Calculated properties

## In5As2Sb3 (space group I-4m2)
PET-OMAD-S (machine-learned potential) results
lowest optical phonon at the zone centre (negative if imaginary): 35.84 cm⁻¹
mean lattice thermal conductivity at 300 K: 7.272 W/(m K)
lattice thermal conductivity across the c axis at 300 K: 8.141 W/(m K)
mean lattice thermal conductivity at 300 K with a single isotope of each element: 7.290 W/(m K)

## SrLiNaBr4 (space group Cm), under an applied pressure of 2 GPa
r²SCAN results
lowest optical phonon at the zone centre (negative if imaginary): 32.78 cm⁻¹

## LiScC (space group F-43m), -1% uniaxial strain along [111]
GGA-PBEsol results
lowest optical phonon at the zone centre (negative if imaginary): 465.1 cm⁻¹

## BaCo2Ge2 (space group I4/mmm)
HSEsol results
lowest optical phonon at the zone centre (negative if imaginary): 109.3 cm⁻¹